{"formula": "Mg4CdZnO6", "sg": "P2/m", "case": "neutral magnesium vacancy defect (v(Mg)) (site 2 of 2), 24-atom supercell, referenced to the pure elements", "xc": "LDA", "remark": "doubtful: it includes the strain energy of another functional's geometry", "energy of formation [eV]": 7.95}
{"formula": "ScAlCTe", "sg": "R3m", "case": "(11-20) slab, t_film = 15.2 Å", "xc": "PBEsol", "specific surface energy [J/m^2]": 0.59}
{"formula": "HfZrSn2S8", "sg": "Pm", "xc": "SevenNet-0+D3(BJ) (machine-learned potential)", "volume per atom [Å³/atom]": 21.8}
{"formula": "PdNiGe2", "sg": "Pmn21", "case": "(100) slab, t_film = 7.0 Å", "xc": "PBEsol", "mean nearest-neighbour distance [angstrom]": 2.366, "slab thickness between the outermost nuclei [angstrom]": 5.251, "minimum distance between any two atoms [angstrom]": 2.290}